Calculated properties

Task: estimate the LAK result for ordered K0.5Rb0.5MgBi (P4mm).
Answer: CBM effective mass 0.06 m0

Q: What does PBEsol give for CrCdAlF6 (P312) (remark: doubtful: it relaxed to a cell whose proportions differ from the given one's by over 8%)?
A: The CBM effective mass is 1.54 m0.